ZnO, zinc-site molybdenum (Mo<sub>Zn</sub>), ground-state structure at each charge state q by DFT-r2SCAN (remark: not checked against measurements) -> charge-state transition level (3+/2+) referenced to the VBM 0.30 eV, d(E<sub>T</sub> − E<sub>V</sub>)/dp, +3/+2 level -39 meV/GPa, pressure coefficient of the depth of the (+3/+2) charge transition level below the conduction band edge 49 meV/GPa
breakdown of MoO<sub>2</sub>(CH<sub>3</sub>)Br already adsorbed on molybdenum (111) into MoO<sub>2</sub>Br* and CH<sub>3</sub>* by rev-vdW-DF2 -> r(Mo···C) of the scissile bond in the transition structure 2.83 angstrom, magnitude of the TS imaginary frequency with the slab atoms held fixed 152 1/cm, Bader charge on the adsorbate in the transition state (net) -2.21 e, zero-point energy correction to the forward activation energy -0.01 eV
amorphous InGaZnO4 (cooled at 3 K/ps), Ga atom (bonded to 4 O; 3.55 Å from the defect) (the lower in shift of 2 such) at interstitial H (charge +1; as a hydroxyl; nearest metals Zn at 2.4 Å, In at 2.7 Å, Zn at 2.9 Å, Ga at 3.0 Å and Zn at 3.0 Å) by DFT-r2SCAN (remark: not checked against measurements; a learned potential made the glass; includes a lasting rearrangement of the glass; without the cell's charged background, about 0.2 eV higher per unit of positive charge; with the core hole its sign may differ) -> Ga 1s binding energy shift in the initial-state approximation, relative to the Ga mean in the pristine film -0.10 eV, Ga 1s binding energy shift in the initial-state approximation, relative to the same atom without the defect 0.06 eV
gas-phase electron-impact dissociative ionization e + ZrOI<sub>2</sub> → ZrOI⁺ + I + 2e by PBE0-D3(BJ)//ωB97X-D3(BJ) (remark: not checked against measurements; includes a large, rough spin-orbit shift) -> E<sub>th</sub> (thermochemical, 0 K) 10.69 eV
polar orthorhombic (Pca21) ZrO2 with Sr on 3.12% of the cation sites and compensating vacancies on 1.56% of the O sites, (001) film at +1% biaxial strain, one quasi-random Zr31SrO63 cell by HSE06 on r2SCAN+rVV10 geometries (remark: not checked against measurements) -> calculated bandgap (counting any defect levels) 5.0 eV
clean Si(001)-2×1, strained by −3.0% in its plane, reaction N (adatom) + Si (top layer) → N (top layer) + Si (adatom) (an adatom's exchange into the top layer), 2.22 nm² cell by RPBE//r2SCAN+rVV10 (remark: not checked against measurements) -> reaction energy -0.01 eV
dissociation of HS<sub>2</sub>O<sub>3</sub>⁻ into H⁺ and S<sub>2</sub>O<sub>3</sub>²⁻ in water, ligand, in any protonation state: thiosulfate by ωB97M-V/C-PCM//B3LYP-D4 with no outer waters and a literature proton hydration energy (remark: the same calculation in ωB97M-V/SMD missed its lab check) -> pK_a at 25 °C 7.1
pristine Ru(0001) surface, reaction MoO2Cl2 → MoOCl2* + O* (dissociative adsorption), 1.01 nm² supercell by RPBE//r2SCAN+rVV10 (remark: not checked against measurements) -> adsorption energy of the reactant before it reacts (negative values mean binding) -1.13 eV, reaction energy ΔE, separated reactants → product, at the most favorable site found -1.23 eV
boron atom adsorbed on the (110) surface of tantalum, 1.6 B atoms per nm², energetically preferred site by rev-vdW-DF2 (remark: this method missed its lab check on pure metals) -> energy change on dissociating gaseous BH<sub>3</sub> into one B adatom and 3/2 H<sub>2</sub>(g) (negative if energy is released) -1.07 eV
the gas-phase oxidative addition NbCp(CO)3 + Si2H6 → Nb(SiH3)2Cp(CO)3 by PW6B95-D3(BJ)//ωB97X-D3(BJ) (remark: the same calculation in ωB97M-V missed its lab check on activation energies) -> ΔH‡ (298 K, singlet path, vs. separated reactants) -35.1 kJ mol⁻¹
3C-SiC, silicon-site manganese (Mn<sub>Si</sub>), ground-state structure at each charge state q by DFT-r2SCAN (remark: not checked against measurements) -> relaxation volume ΔV<sub>rel</sub> of the -1 charge state, Fermi energy at the valence band edge 4.4 Å3, relaxation volume ΔV<sub>rel</sub> of the -1 charge state, Fermi energy at the conduction band edge 4.9 Å3, min. slope of formation energy vs. (001) biaxial tensile strain across orientational variants of the defect, q = -1, E<sub>F</sub> = VBM -158 meV/%, upper bound over defect orientations of the formation energy change per unit tensile biaxial strain in the (001) plane, charge -1, Fermi level at VBM -48 meV/%, lowest slope of formation energy vs. tensile strain among defect orientations, uniaxial stress along [110], charge -1, Fermi level at the valence band maximum -84 meV/%, maximum strain derivative of the defect formation energy over orientations, uniaxial tension along [110], charge state -1, Fermi level at the VBM -25 meV/%
CF<sub>3</sub>C(O)CC(O)CF<sub>2</sub>O* → CF<sub>2</sub>C(O)CC(CF<sub>3</sub>)O* + O* on Cu(111) by harmonic transition-state theory on optB88-vdW//rev-vdW-DF2 (remark: the same calculation in rev-vdW-DF2 missed its lab check on barriers) -> log10 k<sub>f</sub>(200 °C) in s⁻¹ -1.6, log10 k<sub>f</sub>(300 °C) in s⁻¹ 1.0, log10 k<sub>f</sub>(400 °C) in s⁻¹ 2.8, log10 of the reverse rate constant in s⁻¹ at 300 °C, per site at unit coverages 10.7